We ran HSE06 on the (110) facet of Pt2Ni8Ga in No. 12 (6.9 Å thick layer) and found that its density of states within about 0.2 eV of the Fermi level is 0.255 states/eV per atom, its spin polarisation near the Fermi level is -7.06 % and its largest spin moment on one atom is 1.034 μB.

When a neutral Ni-on-S antisite in FeNi2S4 in I41/amd (28-atom cell, from the pure elements) is calculated with AM05 (remark: doubtful: it includes the strain energy of another functional's geometry), the formation energy is 3.50 eV.

When a La-on-Ca substitution (La_{Ca}) in infinite-layer CaCuO2 (1 of 8 replaced) is calculated with PBEsol+DMFT, the largest lasting moment of a d shell in the paramagnet is 0.124 μB and the largest instantaneous moment of a d shell is 0.715 μB.

We ran r2SCAN on AuHg2InS4 in No. 31 and found that its volume is 25.4 Å³ per atom.

When a neutral Te vacancy in HfSnS2Te2 in P-3m1 (24-atom cell) is calculated with HSE12s, the density of states within about 0.4 eV of the Fermi level is 0.244 states/eV per atom.

When Ca3Ni2Ga4 in No. 12 is calculated with HSE06, the computed band gap is 0.00 eV.

We ran HSE06@PBE on PbZnO2 in No. 99 and found that its computed band gap is 1.96 eV.

We ran MS1 on a neutral Ir-on-Hf antisite in HfIr3B4 in P63/m (32-atom cell) and found that its density of states within about 0.4 eV of the Fermi level is 0.255 states/eV per atom.